Simulation summary

BLYP gives Li(110) in Im-3m (7.3 Å thick film) an E_surf of 0.3 J/m2.
GGA-PBEsol gives GeSiN₂O(010) in Cm (8.9 Å thick film) an E_surf of 1.9 J/m2.
optB88-vdW gives D0a TaNi₃(100) (8.5 Å thick film) (remark: doubtful: it includes the strain energy of another functional's geometry) an E_surf of 2.5 J/m2.
MACE-MPA-0 (machine-learned potential) gives the (010) surface of InGaAlAs3 in Imm2 (6.2 Å film) an E_surf of 0.5 J/m2.